Calculated properties

Calculations on the etch step (*Si)SiH2Cl → *SiH + SiHCl(g) (SiHCl leaving) on Si(111) with one H on each top Si atom (1.15 nm² surface cell) with HSE06-D3(BJ)//r2SCAN+rVV10 (remark: r2SCAN+rVV10 missed its lab check on barriers; the products lie above the transition state; the saddle covers only part of the step) yield an Ea of 1.83 eV and an overall barrier including desorption (largest rise from any state to a later one) of 2.64 eV.

Calculations on the reaction O-SiMe2(NMe2)* + H2O → O-SiMe(NMe2)(OH)* + CH4 (co-reactant's ligand exchange; following O-H* + SiMe2(NMe2)2 → O-SiMe2(NMe2)* + HNMe2; the grafted Si is bonded to one O of the surface) on silanol-terminated SiO2(101) in the α-cristobalite structure, αOH = 4.9 OH/nm² (single silanols only) (1.63 nm² surface cell) with rev-vdW-DF2//r2SCAN+rVV10 (remark: r2SCAN+rVV10 missed its lab check on barriers; a higher saddle may lie on the way) yield a surface reaction barrier from the adsorbed reactant, E_act of 2.28 eV, an energy of the transition state above the separated reactants of 1.59 eV and a ΔE‡_rev (adsorbed products) of 2.73 eV.